Simulation summary

When Cr$_{3}$Ir$_{5}$ (space group #38) is calculated with r2SCAN, the atomic volume is 13.7 Å3/atom.